Simulation summary

## monoclinic Bi<sub>4</sub>Sb<sub>3</sub>Se (Pm)
PBEsol results
mean Sb-site bond distance (CN = 6): 3.136 Å

## monoclinic La<sub>6</sub>Sb<sub>3</sub>PSe<sub>2</sub> (C2/m)
r2SCAN results
mean Sb-site bond distance (CN = 6): 3.220 Å

## monoclinic Sr<sub>2</sub>AuSbO<sub>6</sub> (C2/m)
r2SCAN results
mean Sb-site bond distance (CN = 6): 2.000 Å

## monoclinic Ni<sub>2</sub>AuAgSb<sub>4</sub> (P2/m)
r2SCAN results
mean Sb-site bond distance (CN = 6): 2.772 Å